With DFT-HSE06, we obtain for Sn on Cd's site in wurtzite CdS (space group P63mc) (remark: a further charge may be stable) a highest stable defect charge state of 2 e and a minimum stable charge state of 0.00 e.
Calculations on CH₂NH₂* → CHNH₂* + H* on the Al-terminated θ-CuAl₂(001) surface with rev-vdW-DF2 yield a C-H separation at the saddle point for the dissociating bond of 1.62 Å, an absolute value of the transition-state imaginary frequency, frozen slab of 1168 cm-1, a transition-state net Bader charge of the adsorbate of -1.49 e and a zero-point energy correction to the forward activation energy of -0.18 eV.
Calculations on the band of the antisymmetric N-H stretch of hydrogen-bonded NH2 bonded to Si (the lower in wavenumber of 2 such; 3 modes per cell) at the reacting site after the step N-MoF5* + N2H4 → N-MoF4(NHNH2)* + HF (earlier: MoF6 binds at N-H and loses F as HF; one surface proton had also moved) on β-Si₃N₄(0001) surface terminated with 6.0 NH₂ and 6.0 NH per nm² (slab model with a cell area of 1.5 nm²) with DFT-PBEsol (remark: the product may have lower forms) yield a mean bond length ⟨r⟩ of the stretching bonds of 1.026 Å.
With HSE06 ΔSCF on r²SCAN+rVV10 geometries, we obtain for an N atom (in C7H11HfN; bonded to 2 C and Hf, and to Zr of the surface) of the adsorbed product of the step O-H* + O-Hf(C5H5)(NMe2)2* → (O)2Hf(C5H5)(NMe2)* + HNMe2 (earlier: HfCp(NMe2)3 binds at O-H and loses NMe2 as HNMe2) on hydroxylated monoclinic ZrO2(-111), with 4.5 bridging OH per nm² (coverage 0.75 per nm²) (remark: not checked against measurements; the product may have lower forms) a binding-energy shift of the N 1s photoelectron line from that of N with 2 C and one Hf as bonded neighbours in the gaseous HfCp(NMe2)3 precursor of -0.06 eV.
With transition-state theory on rev-vdW-DF2//r²SCAN+rVV10, we obtain for the reaction O-H* + Hf(MeCp)2Me2 → O-Hf(MeCp)2Me* + CH4 (Hf(MeCp)2Me2 = dimethylbis(methylcyclopentadienyl)hafnium) at a full inhibitor layer of butanethiol (bound by BuSH + OH* → C4H9S* + H2O; 3.3 per nm²) on amorphous HfO₂ surface with an OH density of 6.7 nm⁻² (surface cell area 1.19 nm², p = 10 Pa) (remark: not checked against measurements; a surface atom is drawn up, over an unknown barrier; an unconfirmed saddle; one patch of a glass that a learned potential made; with estimated vibrations) a log10 of the net rate per site in s⁻¹ at 150 °C, ignoring competing reactions of -20.5, a log10 of the net rate per site in s⁻¹ at 250 °C, ignoring competing reactions of -17.2 and a log10 of the net rate per site in s⁻¹ at 350 °C, ignoring competing reactions of -14.9.
Calculations on the reaction Zn(C2H5)2(g) → ZnC2H5* + C2H5* (dissociative adsorption; ZnC2H5 goes to the N atom and C2H5 to the Ga atom) at two bonded surface atoms (bare Ga and bare N) on clean GaN(10-10) surface (1.32 nm² simulation cell) with r²SCAN+rVV10 yield a formed Zn-N bond length in the final state (FS) of 1.86 Å and a formed C-Ga bond length in the final state (FS) of 1.98 Å.
Calculations on an isolated pair of neutral W and Hg atoms (lowest electronic state found, relative to the separate atoms) with scalar-relativistic ωB97M-V (remark: not checked against measurements) yield an interaction energy ΔE_int at 0.45 Å of 7787.6 eV, an interaction energy ΔE_int at 0.5 Å of 5444.4 eV, an interaction energy ΔE_int at 0.6 Å of 2784.0 eV, an interaction energy ΔE_int at 0.7 Å of 1540.8 eV, an interaction energy ΔE_int at 0.8 Å of 891.3 eV and an interaction energy ΔE_int at 0.9 Å of 533.1 eV.
Calculations on the reaction CH3CH2I* → CH2CH2I* + H* on Ru(0001) precovered with 5.9 CH3 per nm² (1.02 nm² cell) with harmonic transition-state theory on r²SCAN+rVV10//rev-vdW-DF2 (remark: the same calculation in rev-vdW-DF2 missed its lab check on clean surfaces' barriers; the saddle is mainly another motion than the bond's breaking; further bonds break past the saddle) yield a log10(kf/s⁻¹) at 200 °C of 11.8, a log10(kf/s⁻¹) at 300 °C of 11.8 and a log10(kf/s⁻¹) at 400 °C of 11.9.
With PBE0-D3(BJ)//ωB97X-D3(BJ), we obtain for the gas-phase dissociation RuCp(allyl) → RuCp + allyl (remark: not checked against measurements) a bond cleavage energy at 0 K of 3.80 eV.
Calculations on the elementary step Al(N(CH₃)₂)2* + TiF₄* → Al(N(CH₃)₂)2F* + TiF₃* on γ-TiAl(110) with Al termination with r²SCAN+rVV10//rev-vdW-DF2 (remark: this method puts whole depositions too far uphill; the energy of spin polarization is rev-vdW-DF2's; the slab's lower magnetic state isn't used) yield a reaction energy E_rxn, non-interacting separate adsorbates of 0.41 eV.
With DFT-r2SCAN, we obtain for the recoil ejection of SiCl from the surface of Cl-terminated Si₀.₅Ge₀.₅(100)-(2×1) (one Cl per dimer atom) (SiCl recoiling as a unit along the outward normal, bound to the surface by 3 Si–Ge bonds, its Si initially 2.03 Å below the uppermost atom, 1.22 nm² supercell at 0 K) a mean length of its Si-Ge bonds to the surface (before the kick) of 2.41 Å, a Si-Cl bond length within the group (before the kick) of 2.04 Å and a sum of Bader charges over the group's atoms prior to recoil of 0.29 e.
Calculations on the gas-phase dissociative ionization e⁻ + RhH → Rh + H⁺ + 2 e⁻ with CCSD(T)//ωB97X-D3(BJ) (remark: not checked against measurements; a ground state's spin is unsure; an atom's spin-orbit lowering may be too small) yield a minimum energy thermochemically required for the reaction at 0 K of 16.48 eV.
Calculations on an isolated Li⁰–In⁰ atom pair (pair energy minus the sum of the isolated-atom energies, lowest state found) with scalar-relativistic CCSD(T) (remark: not checked against measurements) yield an interaction energy ΔE_int at 1.4 Å of 7.396 eV, an interaction energy ΔE_int at 1.5 Å of 5.214 eV, an interaction energy ΔE_int at 1.6 Å of 3.653 eV, an interaction energy ΔE_int at 1.8 Å of 1.714 eV, an interaction energy ΔE_int at 2 Å of 0.615 eV and an interaction energy ΔE_int at 2.2 Å of -0.126 eV.
With DFT-r2SCAN, we obtain for an O atom (bonded to 1 In, 1 Ga and 1 Zn; 3.36 Å from the defect) at interstitial H (charge -1; as a hydroxyl; nearest metals Zn at 2.7 Å, Ga at 2.7 Å, Zn at 2.7 Å, In at 2.8 Å and In at 3.0 Å) in a-InGaZnO (In:Ga:Zn = 4:2:3) (remark: not checked against measurements; a learned potential made the glass; metals trap two of the electrons, and in HSE06 such forms are almost never as stable as charge +1; includes a lasting rearrangement of the glass; without the cell's charged background, about 0.2 eV higher per unit of positive charge; with the core hole its sign may differ) an O 1s BE shift (initial state only) vs. mean O BE of the defect-free film of -0.16 eV and an initial-state O 1s core-level binding energy shift relative to the same atom in the defect-free structure of 0.30 eV.
Calculations on amorphous indium gallium zinc oxide with In:Ga:Zn = 2:1:1 with DFT-HSE06 (remark: a learned potential made the glass; not checked against measurements) yield an average effective electron mass of 0.247 mₑ.
Calculations on the reaction Ge-H* + SiH3Cl → Ge-Cl* + SiH4 on 2×1-reconstructed Ge(100) with both atoms of each dimer terminated by one H apiece (1.28 nm² periodic slab model) with r²SCAN+rVV10 (remark: this method missed its lab check on barriers; a lower path may exist) yield a reaction barrier from the adsorbed state of 1.59 eV and an apparent activation energy relative to the separated reactants of 1.31 eV.